{"formula": "Mn₂Ru₄Al₃In₃", "sg": "I4/mmm, no. 139", "case": "in the unit cell of Mn₂Fe₄Al₃In₃", "xc": "HISS", "magnetic moment [μB/atom]": 1.06}
{"formula": "V₅RhSi₂", "sg": "P4̄m2, no. 115", "case": "in the unit cell of V₅RhGa₂", "xc": "DFT-LDA", "density of states within about 0.2 eV of the Fermi level [states/eV per atom]": 0.748}
{"formula": "Pb₃SeTe₂", "sg": "Immm, no. 71", "xc": "BLYP", "remark": "doubtful: it includes the strain energy of another functional's geometry", "formation energy [eV/atom]": -0.47}
{"formula": "CuSbS₄", "sg": "C2/c, no. 15", "xc": "rVV10", "formation energy [eV/atom]": -0.04}
{"formula": "ZrSn₂S₂Se₄", "sg": "C2/m, no. 12", "case": "under an applied pressure of 0.5 GPa", "xc": "HSE06+D3(BJ)", "calculated band gap [eV]": 0.79}
{"formula": "Ta2TiWSi4", "sg": "Pmm2", "xc": "PET-OMAD-S (machine-learned potential)", "remark": "without LO-TO splitting", "highest zone-center phonon [cm-1]": 422}
{"formula": "LaMo₂Si₂C", "sg": "P4/mmm, no. 123", "xc": "HSE06 hybrid DFT", "elastic constant C33 [GPa]": 308.4, "elastic constant C44 [GPa]": 102.6, "Poisson's ratio (Hill average)": 0.241, "longitudinal speed of sound in a polycrystal [km/s]": 7.009, "transverse speed of sound in a polycrystal [km/s]": 4.095, "elastic Debye temperature [K]": 535.2}
{"formula": "Mg₃Pt₄Zn", "sg": "I4/mmm, no. 139", "xc": "GGA-PBEsol", "bulk modulus [GPa]": 151}
{"formula": "BaNi₂Sn₂O₇", "sg": "I4/mmm, no. 139", "xc": "optPBE-vdW", "remark": "not the ground state", "density of states within about 0.4 eV of the Fermi level [states/eV per atom]": 0.115, "spin polarisation near the Fermi level [%]": 12.17, "largest spin moment on one atom [μB]": 1.567}
{"formula": "MgCuNiAl", "sg": "F4̄3m, no. 216", "xc": "HSE06 hybrid DFT", "volume [Å³/atom]": 13.4}
{"formula": "BaPdO₃", "sg": "P6₃mc, no. 186", "case": "uniaxial [112̄0] strain of -1.2%", "xc": "GW (G₀W₀@HSE06)", "calculated band gap [eV]": 3.86}
{"formula": "LiNbO3-type ZnSnO₃", "sg": "R3c, no. 161", "xc": "HSE06 hybrid DFT", "calculated smallest direct gap [eV]": 3.147, "measured": "band gap = 3.4 eV"}
{"formula": "WTi₃C₄", "sg": "P6̄m2, no. 187", "xc": "GGA-PBEsol", "volume [Å³/atom]": 10.5}
{"formula": "Au₅Ag", "sg": "P4/mmm, no. 123", "xc": "HSE06 hybrid DFT", "remark": "doubtful: it includes the strain energy of another functional's geometry", "formation energy [eV/atom]": -0.01}
{"formula": "α-Ti", "sg": "P63/mmc", "case": "-2.4% uniaxial strain along [1-100], other dimensions held", "xc": "HSE06 hybrid DFT", "density of states within about 0.2 eV of the Fermi level [states/eV per atom]": 0.548, "mean Fermi velocity [10⁵ m/s]": 4.262}
{"formula": "ZrGe₂", "sg": "P6₂22, no. 180", "xc": "r2SCAN-L", "density of states within about 0.2 eV of the Fermi level [states/eV per atom]": 0.426}
{"formula": "YAlO3", "sg": "P21/m", "xc": "mTASK", "electron effective mass [m_e]": 0.98}
{"formula": "BaSr₃O₄", "sg": "Pm3̄m, no. 221", "case": "under biaxial strain of -1% in the (001) plane", "xc": "rigid-ion Morse (force field)", "volume [Å³/atom]": 17.7}
{"formula": "Pt₃Rh", "sg": "P6₃/mmc, no. 194", "xc": "r2SCAN meta-GGA", "density [g/cm³]": 19.04, "mean distance to the nearest neighbour [Å]": 2.713, "lattice constant a [Å]": 5.449, "lattice constant c [Å]": 4.668, "mean distance from the Pt site to its 12 nearest neighbours [Å]": 2.770}
{"formula": "K₂Li₂SeTe", "sg": "P4mm, no. 99", "xc": "PET-MAD-S 1.6 (machine-learned potential)", "volume [Å³/atom]": 27.1}
{"formula": "Mg₂Zn₃CdSe₂Te₄", "sg": "C2, no. 5", "xc": "GGA-PBEsol", "bulk modulus [GPa]": 47}
{"formula": "Cd₈S₇O", "sg": "P3m1, no. 156", "xc": "GGA-PBEsol", "calculated band gap [eV]": 0.59}
{"formula": "BaCa₃Te₄", "sg": "Pm3̄m, no. 221", "xc": "PBEsol+D3", "shear modulus (Hill average) [GPa]": 23.10, "Young's modulus (Hill average) [GPa]": 58.21, "elastic constant C11 [GPa]": 100.8, "elastic constant C12 [GPa]": 10.23, "elastic constant C44 [GPa]": 14.19}
{"formula": "Ga3Al5As8", "sg": "R3m", "xc": "r2SCAN meta-GGA", "volume [Å³/atom]": 22.8}
{"formula": "Ga₂AlPTe₃", "sg": "Cm, no. 8", "xc": "SG4", "volume [Å³/atom]": 26.8}
{"formula": "HfN", "sg": "P63/mmc", "xc": "HSE06 hybrid DFT", "calculated band gap [eV]": 0.00, "measured": "HfN (Fm-3m): band gap = 0 eV (a metal, no gap)"}
{"formula": "ZrAu", "sg": "P4/nmm, no. 129", "xc": "MS-B86bl", "calculated band gap [eV]": 0.00}
{"formula": "ZrGeO₄", "sg": "I4̄m2, no. 119", "xc": "DD-RSH-CAM", "calculated band gap [eV]": 6.25}
{"formula": "CsZnInBr₅Cl", "sg": "P1, no. 1", "xc": "revTPSS", "remark": "doubtful: it includes the strain energy of another functional's geometry", "energy of mixing from CsZnInCl6 and CsZnInBr6 in the P312 structure [meV/atom]": 0.077}
{"formula": "Zr₃P₄", "sg": "I4̄3d, no. 220", "xc": "PET-OMat-S (machine-learned potential)", "remark": "without LO-TO splitting", "highest zone-center phonon [cm-1]": 311}
{"formula": "Ag8In", "sg": "I4/mmm", "xc": "r2SCAN meta-GGA", "density of states within about 0.2 eV of the Fermi level [states/eV per atom]": 0.270}
{"formula": "Ca₃SSe₂", "sg": "P3̄m1, no. 164", "case": "in the unit cell of Sr₃SSe₂", "xc": "r2SCANh", "calculated smallest direct gap [eV]": 3.815}